Computed values

| Compound | Space group | System | Theory | Remark | Result |
|---|---|---|---|---|---|
| Pd7InBi2Te2 | I4/mmm | neutral V_Pd center (10-fold site), 24-atom supercell | DFT-PBEsol | - | DOS near EF (about ±0.4 eV) 0.434 states/eV per atom |
| In2GaAl3P6 | C2 | neutral Al_In center (site 1 of 2), 36-atom supercell | GW (G₀W₀@HSE06) | - | calculated largest gap near EF 2.153 eV; calculated highest occupied to lowest unoccupied eigenvalue gap 2.153 eV |
| ordered Cd0.75Zn0.25S | R3m | (11-20) surface, 6.0-Å-thick slab | DFT-PBEsol | - | surface energy 0.45 J/m2 |
| InGa3P3As | Amm2 | neutral H_i center, 32-atom supercell | AM05 | - | calculated largest gap near EF 0.891 eV; calculated highest occupied to lowest unoccupied eigenvalue gap 0.000 eV |
| Ba2Nb2O7 | Cmc21 | Zr substituting for Nb (6-fold site), 1 in 8 | hybrid DFT (HSE06) | - | calculated largest gap near EF 1.797 eV; calculated highest occupied to lowest unoccupied eigenvalue gap 1.796 eV; net spin magnetisation per cell 1 μB; maximum atom-resolved spin moment 0.532 μB |
| eta-AuSn4 | Ccce | (100) surface, 6.6-Å-thick slab | DFT-PBEsol | - | work function Φ 4.13 eV |
| SnC2N2S2 | P-1 | As_S center (site 1 of 2), 1/8 substitution | r2SCAN+rVV10 | - | a-axis length 4.772 Å; unit cell dimension b 5.728 Å; length of lattice vector c 10.31 Å; mean nearest-neighbor distance dNN of the dopant site 1.851 Å; relative change in mean atomic volume 0.759 % |
| MgCd2STe2 | Cm | - | hybrid DFT (HSE06) | - | calculated minimum direct band gap 1.865 eV |
| Cu4Zn4Al | I4/mmm | - | hybrid DFT (HSE06) | - | DOS near EF (about ±0.2 eV) 0.178 states/eV per atom |
| HfCoSi | Pnma | (001) surface, 14.0-Å-thick slab | r2SCAN+rVV10+SOC | - | work function Φ 3.72 eV |
| Mo2Ga2C | P63/mmc | Fe substituting for Mo, 1 in 16 | DFT (r2SCAN) | - | DOS near EF (about ±0.4 eV) 0.391 states/eV per atom; spin polarization near EF -5.09 %; net spin magnetisation per cell 2.272 μB; maximum atom-resolved spin moment 2.500 μB |
| Mg2PdO4 | Cmmm | - | DFT (LDA) | doubtful: it includes the strain energy of another functional's geometry | formation energy from the elements -2.08 eV per atom |
| HfZrTi2Al3 | Amm2 | - | TM | doubtful: it includes the strain energy of another functional's geometry | Hf2Ti2Al3–Zr2Ti2Al3 mixing energy (P6/mmm endmembers as reference) 0.990 meV per atom |
| HfZr3Al2C2 | P3m1 | neutral Al vacancy (next to 6 Al and 6 Zr), 32-atom cell | DFT (r2SCAN) | - | DOS near EF (about ±0.4 eV) 0.396 states/eV per atom |
| Co2AlSi2 | P-3m1 | Ru_Co center, 1/12 substitution | DFT (r2SCAN) | - | DOS near EF (about ±0.4 eV) 0.348 states/eV per atom |
| brownmillerite Ca2MnAlO5 | - | - | HISS | - | DOS near EF (about ±0.4 eV) 0.000 states/eV per atom; maximum atom-resolved spin moment 3.457 μB |